r2SCAN+rVV10 predicts that the reaction O-BCl2* + H2 → O-BHCl* + HCl (co-reactant's ligand exchange; following O-H* + BCl3 → O-BCl2* + HCl; the grafted B is bonded to one O of the surface) on (101) surface of α-cristobalite SiO₂ with 4.9 Q³ silanols per nm² (1.63 nm² cell) has a slab HOMO energy vs. vacuum after reaction (any gas-phase product removed) of -8.34 eV, a vacuum-referenced LUMO level of the slab after the step and desorption of any gaseous product of -1.63 eV and a Δμ_z per cell (z outward, surface after the step minus surface before, any gaseous product removed) of 0.00 e Å.
r²SCAN predicts that a N–Ta defect pair (N_O–Ta_Hf) in baddeleyite-type HfO₂ (on the O site with 3 Hf neighbours at a mean 2.08 Å, net spin 0 μB at charge +2 and 1 μB at charge +1) (remark: one charge is never the lowest (negative U); this method missed its lab check) has a (+2/+1) charge transition level above the VBM of 0.52 eV and a (+2/+1) charge transition level below the CBM of 4.06 eV.